Computed values

Formula & Method & Remark & Result \\
\hline
a-Se50Sb20Te16Ge14 & r2SCAN+rVV10 & a learned potential made the glass & density d 4.90 g cm⁻³ \\
amorphous Si37B35H28 at 2.081 g/cm³ & r2SCAN+rVV10 & a learned potential made the glass & modulus of elasticity 100.504 GPa; mean coordination number 4.983; average bond length d_avg 2.022 Å; energy of formation from the elements 0.145 eV per atom; calculated pressure 2.959 GPa \\
a-Ni55N31Si14 & r²SCAN & a learned potential made the glass & harmonic phonon specific heat at 500 K 0.555 J/g·K; harmonic phonon specific heat at 600 K 0.571 J/g·K \\
amorphous Si79Mg21 oxynitride with 58% N & r2SCAN with HSE06's shift & a learned potential made the glass & theoretical Tauc-plot optical bandgap 5.141 eV; n at 633 nm 1.839 \\